At the r²SCAN level, SrIr2B2 in Fddd (+3% biaxial strain in the (001) plane) shows a longest distance from B to its first shell of neighbours of 2.184 Å and a strain normal to the (001) plane of -3.024 %.
According to r²SCAN, Ni6CoFeB4 in Amm2 (pressurized to 12 GPa) has a longest distance from B to its first shell of neighbours of 2.151 Å and a change in volume of -4.162 %.
According to r²SCAN, CoB in Pnma (under biaxial strain of +1.5% in the (100) plane) has a longest distance from B to its first shell of neighbours of 2.131 Å and a strain normal to the (100) plane of -1.490 %.
At the r²SCAN level, Cr2B3 in Cmcm (under uniaxial strain of +0.5% in the [010] direction) shows a longest distance from B to its first shell of neighbours of 1.765 Å and a mean transverse strain of -0.105 %.
According to r²SCAN, V3B4 in Immm (pressurized to 2 GPa) has a longest distance from B to its first shell of neighbours of 1.752 Å and a change in volume of -0.680 %.
At the r²SCAN level, Mn2B in Fddd shows a longest distance from B to its first shell of neighbours of 2.144 Å.